DFT results

With r2SCAN, we obtain for Cs3CuCoO5 in P1 a density of 4.46 g/cm³, an energy above competing phases of 36 meV/atom and a cohesive energy of 3.79 eV/atom.

With PBE, we obtain for cubic yttrium hydride oxide in F-43m, cubic a density of 4.73 g/cm³, an energy above competing phases of -23 meV/atom and a cohesive energy of 5.48 eV/atom.